- CdHgZn$_{2}$TeSe$_{3}$ (Cm, #8): PBEsol B$_{0}$ 54 GPa
- Ti4PdAg (Cmmm): r2SCAN DOS within ~0.2 eV of E$_{F}$ 0.520 states/eV per atom
- Ba2SiSe5 (Cm): HSE06 m$_{e}$* 1.00 m0
- Ga4Te3Se (P3m1): M08-HX calculated minimum direct energy gap 3.497 eV
- Mg$_{10}$GdY (C2/m, #12): PBEsol+U total magnetic moment per atom 0.63 μB per atom
- In$_{2}$SnS (I$\bar{4}$2d, #122), biaxial ε$_{∥}$ = +0.75%, (001) plane: r2SCAN cell parameter a 6.281 Å, unit-cell parameter c 12.68 Å, theoretical density 5.051 g/cm³, average distance from each atom to its closest neighbor 2.700 Å, shortest S–neighbor distance in the first coordination shell 2.670 Å, longest S–neighbour distance in the first coordination sphere 2.670 Å
- KNa$_{2}$PO$_{4}$ (I$\bar{4}$2m, #121): PBEsol min. optical phonon freq. at Γ (imag. as negative) 117.7 cm⁻¹, ε$_{∞}$ (isotropic average) 2.412, mean long-wavelength refractive index 1.553, birefringence (n$_{e}$ − n$_{o}$) 0.012
- Cs$_{2}$SrF$_{4}$ (I4/mmm, #139), biaxial ε$_{∥}$ = +0.5%, (001) plane: r2SCAN cell parameter a 4.758 Å, unit-cell parameter c 14.90 Å, theoretical density 4.229 g/cm³, average distance from each atom to its closest neighbor 2.519 Å, shortest Cs–neighbor distance in the first coordination shell 2.854 Å, longest Cs–neighbour distance in the first coordination sphere 2.854 Å
- WN2 (Fd-3m), +3.6% biaxial strain in the (001) plane, other dimensions held: r2SCAN average distance from each atom to its closest neighbor 1.891 Å, shortest W–neighbor distance in the first coordination shell 1.891 Å, longest W–neighbour distance in the first coordination sphere 1.891 Å
- MgCdSi2P4 (I-4): LDA ΔE$_{f}$ -0.33 eV atom⁻¹
- La$_{2}$Te$_{2}$S (R$\bar{3}$m, #166): vdW-DF2 ΔE$_{f}$ -1.77 eV atom⁻¹
- Ti$_{5}$Ge (Cmmm, #65): PBEsol λ$_{ep}$ 0.528, electron mean free path at 300 K 2.010 nm
- In7Zn2 (P-31m), on the lattice of In7Pb2: HSE12s (remark: without LO-TO splitting) maximum zone-center phonon frequency (no LO-TO splitting) 92 cm⁻¹
- YScV2O8 (I-4): PBEsol static dielectric constant 21.3
- CaIrRuSn$_{2}$ (I$\bar{4}$m2, #119): PBEsol c$_{33}$ 156.8 GPa, c$_{44}$ 22.05 GPa, Poisson's ratio (Hill) 0.365, polycrystalline P-wave velocity 4.013 km s⁻¹, polycrystalline transverse sound velocity 1.851 km s⁻¹, elastic Debye temperature θ$_{D}$ 223.6 K
- LaIrAl$_{6}$ (P4/mmm, #123): r2SCAN cell parameter a 4.287 Å, unit-cell parameter c 8.443 Å, theoretical density 5.277 g/cm³, average distance from each atom to its closest neighbor 2.622 Å
- Be$_{2}$SnPbSb$_{4}$ (I$\bar{4}$, #82): rev-vdW-DF2 volume 28.9 A^3/atom
- MgZn$_{2}$S$_{3}$ (P6$_{3}$mc, #186): PET-OMat-S+D3(BJ) (machine-learned potential) directionally averaged lattice thermal conductivity κ$_{L}$ at 300 K 14.69 W/(m·K), κ$_{L}$ perpendicular to c at 300 K 16.26 W/(m·K), phonon thermal conductivity along the c-axis at 300 K 11.56 W/(m·K), isotopically pure lattice thermal conductivity κ$_{pure}$ at 300 K, averaged over x, y and z 15.35 W/(m·K)
- Pt$_{2}$AgZn (Pmm2, #25): r2SCAN volume 15.3 A^3/atom
- V$_{4}$AuGa (Cmmm, #65): PBEsol (remark: without LO-TO splitting) maximum zone-center phonon frequency (no LO-TO splitting) 277 cm⁻¹
- BaMg$_{2}$Zn (R3m, #160): PBEsol bulk resistivity at room temperature 63.2 μΩ-cm
- Ba$_{2}$SnBi (P4/mmm, #123): PBEsol volume 35.6 A^3/atom
- Rh2As (Fm-3m): PBEsol volume 15.2 A^3/atom
- Nb$_{2}$PdSi$_{2}$ (Immm, #71), ε_[100] = -1.5%, uniaxial: r2SCAN+rVV10 DOS within ~0.2 eV of E$_{F}$ 0.309 states/eV per atom, strain energy 2.561 meV atom⁻¹, uniaxial stress σ (positive in tension) -3.570 GPa